{"compound": "HgGeTe5", "space_group": "#82", "method": "r²SCAN+rVV10", "net magnetization [Bohr magnetons per atom]": 0.00}
{"compound": "AgTaF6", "space_group": "#148", "method": "r2SCAN meta-GGA", "net magnetization [Bohr magnetons per atom]": 0.00}
{"compound": "InBr", "space_group": "#225", "method": "optB86b-vdW", "net magnetization [Bohr magnetons per atom]": 0.00}
{"compound": "NaNbWO6", "space_group": "#1", "method": "r2SCAN meta-GGA", "net magnetization [Bohr magnetons per atom]": 0.00}
{"compound": "Rb2ScInF6", "space_group": "#225", "method": "r²SCAN+rVV10", "net magnetization [Bohr magnetons per atom]": 0.00}
{"compound": "Cu3P", "space_group": "Pm-3m", "method": "r2SCAN meta-GGA", "net magnetization [Bohr magnetons per atom]": 0.00}
{"compound": "Th6Pd5Ag3", "space_group": "#146", "method": "r2SCAN meta-GGA", "net magnetization [Bohr magnetons per atom]": 0.00}
{"compound": "Mg2CoH5", "space_group": "#107", "method": "r2SCAN meta-GGA", "net magnetization [Bohr magnetons per atom]": 0.00}
{"compound": "tetragonal GeS2", "space_group": "I-42d", "method": "r²SCAN+D4", "net magnetization [Bohr magnetons per atom]": 0.00}
{"compound": "Sc2Ru2Rh4C", "space_group": "#139", "method": "r²SCAN+rVV10", "net magnetization [Bohr magnetons per atom]": 0.00}
{"compound": "Rb2AgCl", "space_group": "Cmcm", "method": "r2SCAN meta-GGA", "net magnetization [Bohr magnetons per atom]": 0.00}
{"compound": "BaAgP", "space_group": "#194", "method": "BEEF-vdW", "net magnetization [Bohr magnetons per atom]": 0.00}
{"compound": "PbCN2", "space_group": "#62", "method": "r2SCAN meta-GGA", "net magnetization [Bohr magnetons per atom]": 0.00}
{"compound": "Sc3B4S", "space_group": "#166", "method": "r2SCAN meta-GGA", "net magnetization [Bohr magnetons per atom]": 0.00}
{"compound": "ScAlSb2O6", "space_group": "#146", "method": "HSE06+D3", "net magnetization [Bohr magnetons per atom]": 0.00}
{"compound": "SrSc2Po4", "space_group": "#13", "method": "r²SCAN+rVV10", "net magnetization [Bohr magnetons per atom]": 0.00}
{"compound": "NbCl5", "space_group": "#12", "method": "r²SCAN+rVV10", "net magnetization [Bohr magnetons per atom]": 0.00}
{"compound": "BeSi2As2", "space_group": "I41/amd", "method": "r2SCAN meta-GGA", "net magnetization [Bohr magnetons per atom]": 0.00}
{"compound": "KBiTi2O6", "space_group": "R3", "method": "HSE06 hybrid DFT", "net magnetization [Bohr magnetons per atom]": 0.00}
{"compound": "NaIrP2O7", "space_group": "#163", "method": "r2SCAN meta-GGA", "net magnetization [Bohr magnetons per atom]": 0.00}
{"compound": "LaYBiO2", "space_group": "#12", "method": "r²SCAN+rVV10", "net magnetization [Bohr magnetons per atom]": 0.00}
{"compound": "AgBr", "space_group": "#129", "method": "vdW-DF-cx", "net magnetization [Bohr magnetons per atom]": 0.00}
{"compound": "K2SrSb2O7", "space_group": "C2/c", "method": "r2SCAN meta-GGA", "net magnetization [Bohr magnetons per atom]": 0.00}
{"compound": "LiYPdSb", "space_group": "#216", "method": "r2SCAN meta-GGA", "net magnetization [Bohr magnetons per atom]": 0.00}
{"compound": "CaBiBr2", "space_group": "R-3m", "method": "rev-vdW-DF2", "net magnetization [Bohr magnetons per atom]": 0.00}
{"compound": "Li7Ba2Pd", "space_group": "#160", "method": "DFT (PBEsol)", "net magnetization [Bohr magnetons per atom]": 0.00}
{"compound": "Ba(N3)I", "space_group": "#129", "method": "r2SCAN meta-GGA", "net magnetization [Bohr magnetons per atom]": 0.00}
{"compound": "Ti5Rh4Cd7", "space_group": "#123", "method": "r2SCAN meta-GGA", "remark": "the magnetic order is undecided", "net magnetization [Bohr magnetons per atom]": 0.00}
{"compound": "Ba4P2O", "space_group": "#107", "method": "r²SCAN+rVV10", "net magnetization [Bohr magnetons per atom]": 0.00}
{"compound": "KSO2Cl", "space_group": "#4", "method": "r2SCAN meta-GGA", "net magnetization [Bohr magnetons per atom]": 0.00}
{"compound": "Rb2NbOCl5", "space_group": "#7", "method": "r2SCAN meta-GGA", "net magnetization [Bohr magnetons per atom]": 0.00}
{"compound": "Tc3Pt4B5", "space_group": "#187", "method": "r2SCAN meta-GGA", "net magnetization [Bohr magnetons per atom]": 0.00}